DFT results

Task: estimate the DFT-r2SCAN result for a neutral missing Sc atom (VSc) (site 1 of 2) in Ag3PdSc3O8 (C2/m) (30 atoms per supercell, pure elements as reference).
Answer: formation enthalpy 12.75 eV

Q: What does r2SCAN+SOC give for a neutral missing Sb atom (VSb) (site 2 of 3) in Ga6AsSb5 (R3) (24 atoms per supercell, pure elements as reference) (remark: doubtful: it includes the strain energy of another functional's geometry)?
A: The formation enthalpy is 2.84 eV.

Q: What does N12 give for Ni9Zr2Y (R-3m)?
A: The cell volume per atom is 13.2 Å^3/atom.

Task: estimate the DFT (LDA) result for the (100) surface of ZnO (Pnma) (19.8 Å film).
Answer: valence band maximum below the vacuum level 6.14 eV
Measurements on ZnO (P63mc) find an ionisation energy of 7.4 eV.

Q: What does BEEF-vdW give for InAlFe4Ti6 (I4/mmm)?
A: The cell volume per atom is 14.7 Å^3/atom.

Q: What does DFT-HSE06 give for Sn-site Pb (PbSn) in SnCaSr2Te4 (P2/m) (1 in every 4 substituted)?
A: The substitutional energy is -0.50 eV.

Q: What does HSEsol give for a neutral missing Pt atom (VPt) (site 3 of 4) in GaPt7Ca2P3 (I-4m2) (26-atom supercell)?
A: The density of states N(E) averaged over approximately EF ± 0.4 eV is 0.279 states/eV per atom.

Task: estimate the DFT (LDA) result for TaTl3S3Se (R3m).
Answer: calculated largest Eg near the Fermi energy 2.129 eV and calculated occupied-unoccupied gap 2.129 eV

Task: estimate the DFT-r2SCAN result for the (11-20) surface of Zr6AlN (R-3) (8.4 Å film).
Answer: specific surface energy 1.88 J/m2

Q: What does DFT-PBEsol give for S-site Cl (ClS) in silver(II) sulfate (P-1) (1 in every 6 substituted)?
A: The substitutional energy is 5.94 eV.

Q: What does DFT (LDA) give for vanadium digermanide (P6222) (remark: doubtful: it includes the strain energy of another functional's geometry)?
A: The formation enthalpy is -0.25 eV per atom.

Q: What does DFT-r2SCAN give for neutral Y on the Pb site (YPb) in Pb3NiY5 (P63/mcm) (36-atom supercell)?
A: The greatest distance moved by any host atom is 0.471 Å.

Task: estimate the DFT-HSE06 result for Cs4CrSe3S (Cm).
Answer: largest atomic spin magnetic moment 2.411 μ_B and alloy formation enthalpy from the I-42m parent compounds Cs4CrSe4 and Cs4CrS4 0.301 meV/atom

Task: estimate the DFT-r2SCAN result for the (100) facet of Pt3Co (I4/mmm) (t_film = 3.8 Å).
Answer: mean nearest-neighbour distance 2.549 Å, z_max − z_min of the slab's atomic positions 1.855 Å and shortest interatomic contact 2.533 Å

Task: estimate the DFT-HSE06 result for O-site F (FO) in a sheet of nickel dioxide (1 in every 24 substituted) (remark: doubtful).
Answer: valence band maximum below the vacuum level 8.57 eV

Q: What does DFT-PBEsol give for the (100) facet of CoCr5 (Cmmm) (t_film = 4.0 Å) (remark: doubtful)?
A: The magnetic moment per atom is 0.39 μB per atom.

Q: What does DFT-r2SCAN give for neutral B at an interstitial site (B(i)) in SnCu4Ba2Sb3 (P-4m2) (30-atom supercell)?
A: The greatest distance moved by any host atom is 0.401 Å.

Q: What does DFT-r2SCAN give for C-site Si (SiC) in Sc4C2SSe (P-6m2) (1 in every 8 substituted)?
A: The a is 3.524 Å, the c-axis length is 12.19 Å, the mean dopant-site bond length (CN = 6) is 2.531 Å and the lattice volume change on a per-atom basis is 3.343 %.

Task: estimate the DFT-r2SCAN result for the (101) facet of Ag2ScY3 (P4/mmm) (t_film = 10.2 Å).
Answer: E_vac − EF 3.43 eV

Task: estimate the DFT-r2SCAN result for the (001) facet of VCoO4 (C2/m) (t_film = 17.8 Å).
Answer: valence band maximum below the vacuum level 6.22 eV

Q: What does HISS give for O-site Se (Se(O)) (site 1 of 4) in VHfSi2O7 (C2) (1 in every 21 substituted)?
A: The calculated largest Eg near the Fermi energy is 4.259 eV, the calculated occupied-unoccupied gap is 4.259 eV, the total magnetization of the cell is 9 μ_B and the largest atomic spin magnetic moment is 2.456 μ_B.

Q: What does DFT-r2SCAN give for In4Ag2Au3 (P3m1)?
A: The a is 4.513 Å and the c-axis length is 11.55 Å.

Q: What does HSE06+D3 give for Ga5InSe5S (Cm)?
A: The cell volume per atom is 25.3 Å^3/atom.

Q: What does DFT-PBEsol give for Fe-site Zn (ZnFe) (next to 4 Fe and 4 Sn) in SnFe3 (Fm-3m) (Zn doping level: 4.17%)?
A: The a is 5.952 Å, the mean dopant-site bond length (CN = 8) is 2.632 Å and the lattice volume change on a per-atom basis is 1.207 %.

Q: What does r2SCAN+D3(BJ) give for a sheet of Mg3Sn5O8 (Cmm2) (2 layers)?
A: The directionally averaged hole effective mass (harmonic mean) is 1.005 mₑ.

Task: estimate the DFT-HSE06 result for TaAg2Pt2 (Cm).
Answer: formation enthalpy -0.30 eV per atom

Q: What does rMS-RPBEl give for neutral Mn on the Al site (MnAl) in WMnAl2O8 (Cmmm) (48 atoms per supercell, pure elements as reference) (remark: doubtful: it includes the strain energy of another functional's geometry)?
A: The formation enthalpy is 3.06 eV.

Task: estimate the DFT-HSE06 result for neutral B at an interstitial site (B(i)) in Zn2RuZr3 (P-3m1) (36 atoms per supercell, pure elements as reference) (remark: doubtful: it includes the strain energy of another functional's geometry).
Answer: formation enthalpy 0.15 eV

Q: What does DFT-r2SCAN give for Ra-site Rb (RbRa) in SnZrRa2O6 (Fm-3m) (1 in every 8 substituted)?
A: The substitutional energy is 4.54 eV.

Task: estimate the DFT-PBEsol result for Au-site Cu (CuAu) in AuAgBaS2 (C2/m) (1 in every 6 substituted).
Answer: substitutional energy -0.15 eV

Q: What does AM05 give for W-site Ta (TaW) in W3NbCN3 (P-6m2) (1 in every 9 substituted) (remark: doubtful: it includes the strain energy of another functional's geometry)?
A: The substitutional energy is -1.79 eV.

Q: What does DFT-HSE06 give for NiSrSO2 (Cmcm)?
A: The calculated energy gap is 0.75 eV.